Computed values

At the BSE on r2SCAN level, ZnAl2GeN4 [Pmn21] shows a N K-edge linear dichroism of 1.46 Mb and a Bethe-Salpeter exciton binding energy Eb of the first N 1s absorption peak of -1.0 eV.